Calculated properties

formula; case; functional; Ru-C bond distance to the departing ligand in the reactant complex [Å]; Σ(Wiberg-Mayer bond orders) to the leaving ligand; relaxed force constant of the dissociating bond [N/m]; Bader charge of the leaving ligand in the reactant [e]; electronic dissociation energy to unrelaxed fragments [kJ/mol]
gas-phase reaction Ru(dmbd)(CO)3 → Ru(dmbd)(CO)2 + CO; dmbd: 2,3-dimethylbutadiene; PBE0-D3(BJ); 1.912; 0.89; 270; -0.18; 212
the gas-phase reaction Ru(EtCp)Me(CO)2 → Ru(EtCp)(CO)2 + Me; -; PBE0-D3(BJ); 2.134; 0.70; 194; -0.23; 282